Within r2SCAN, the (100) Pd<sub>5</sub>SeZn surface [P4/mmm, tetragonal] (outermost layer half a layer of Pd<sub>2</sub>Zn, subsurface Pd<sub>3</sub>Se) is found to have a surface energy of 1.2 J/m2.